First-principles data

r2SCAN predicts that a Ga atom (neighbours O at 1.85, 1.87 and 1.92 Å; nearest metal Zn at 3.12 Å; 1.91 Å from the defect) with the most spin in its sphere at an O vacancy holding one H (charge 0; as H on metal; the missing O was bonded to 2 Ga and 1 Zn; nearest metals Zn at 1.8 Å, Ga at 1.9 Å, Ga at 1.9 Å, Zn at 3.2 Å and In at 3.3 Å) in InGaZnO4 with an amorphous structure (remark: a learned potential made the glass; it may ionize in a larger cell; this form is never the stable one in HSE06) has a site-projected s spin magnetisation (PAW sphere) of 0.162 electrons, an atomic p spin population (PAW sphere) of 0.122 electrons and a d-projected spin population within the atomic PAW sphere of 0.001 electrons.
LAK on r²SCAN geometries gives a Ga atom (neighbours O at 1.86, 1.91 and 2.07 Å; nearest metal Zn at 3.17 Å; 1.57 Å from the defect) with the most spin in its sphere at an O vacancy (charge +1; the missing O was bonded to 2 Ga and 1 Zn; nearest metals Ga at 1.6 Å, Zn at 2.6 Å, Ga at 2.7 Å, Ga at 3.1 Å and Zn at 3.2 Å) in a-GaZnO (Ga:Zn = 1:1) (remark: a learned potential made the glass; this form is never the stable one in HSE06) a site-projected s spin magnetisation (PAW sphere) of 0.217 electrons, an atomic p spin population (PAW sphere) of 0.116 electrons and a d-projected spin population within the atomic PAW sphere of -0.002 electrons.